Within GGA-PBEsol, Au2CaGeS2Se2 (No. 18) is found to have a formation energy from the elements of -0.61 eV atom⁻¹.
CH6F6N3As (No. 166) was studied in rVV10 (remark: without LO-TO splitting), where its highest optical phonon frequency at Γ equals 3568 1/cm.
half-Heusler PtTbSb was studied in PET-OMat-S (machine-learned potential), where its volume equals 24.3 Å³/atom.
SrTa2O6 (strontium metatantalate) (No. 162) ((10-10) plane strained biaxially by +1.2%) was studied in MS0, where its calculated lowest direct bandgap equals 4.766 eV. Experimentally, unstrained SrTa2O6 (orthorhombic, Pnma) has a band gap of 4.4 eV.
Ga3InP4 (No. 156) ((10-10) plane strained biaxially by -2%) was studied in GFN1-xTB (tight binding), where its volume equals 22.6 Å³/atom.
Within PET-MAD-S 1.6 (machine-learned potential), CuPdV2S4 (No. 149) is found to have a formation energy from the elements of -0.83 eV atom⁻¹.
Within HSE, InCr6P (No. 200) is found to have a density of electronic states g(E) within roughly 0.2 eV on either side of the Fermi level of 0.410 states/eV per atom, a modulus of rigidity (Hill average) of 95.90 GPa, an E_Hill of 245.5 GPa, an elastic tensor component C11 of 306.0 GPa, an elastic tensor component C12 of 126.1 GPa and an elastic tensor component C44 of 100.1 GPa.
Within HSE06+BSE, C3H6O (No. 14) (at a pressure of 3 GPa) is found to have an exciton binding energy (lowest direct state) of 2.821 eV and a photon energy of the first optically allowed exciton resonance of 4.072 eV.